{"formula": "Rh", "sg": "Fm-3m, #225", "case": "one phosphorus atom captured by a single vacancy, P coordinated by 12 Rh, vacancy formation energy included, P referenced to gas-phase P2", "xc": "r2SCAN", "remark": "not checked against measurements; it has a very soft mode at the vacancy, so its vibrations are rough", "solution energy (with zero-point energy) [eV]": -1.30}
{"formula": "β-Si3N4(0001) with 6.0 NH2 and 6.0 NH per nm²", "case": "band of the N-H stretch of weakly hydrogen-bonded NH bonded to two Si (9 modes per cell), 1.5 nm² cell", "xc": "rev-vdW-DF2", "remark": "not checked against measurements", "infrared intensity (per cell, field normal to the surface) [km/mol]": 110}
{"formula": "gaseous TiI", "xc": "PBE0-D3(BJ)", "energy of the broken-symmetry doublet relative to the quartet [kJ/mol]": 56.0}
{"formula": "diffusion of the B interstitial or interstitialcy along the Σ19 (331)[1-10] symmetric tilt grain boundary in diamond-cubic Si", "case": "q = 0", "xc": "r2SCAN", "remark": "not checked against measurements", "segregation energy from the same defect in bulk Si (negative if bound) [eV]": -1.02}